First-principles data

| Formula | Theory | dTS(C-H), breaking bond [Å] | H···O distance in the TS geometry (bond making) [Å] | abs(ν_imag) at the TS, rigid slab [cm^-1] | net charge on the adsorbate at the saddle point (Bader partitioning) [e] | Zero-point energy correction to the forward activation energy [eV] |
|---|---|---|---|---|---|---|
| reaction OCHCH₂CO* + O* → OCCH₂CO* + OH* on the Ir(100) surface | rev-vdW-DF2 | 1.36 | 1.28 | 1504 | -1.44 | -0.15 |